Simulation summary

r²SCAN predicts that Zr on the Ti site (Zr_Ti) in rutile (TiO₂) (charge state 0) (remark: such values missed their lab check, which had only other elements) has an initial-state Ti 2p core-level binding-energy shift relative to the perfect crystal, averaged over 2 atoms 3.0 Å from the defect center of -0.13 eV.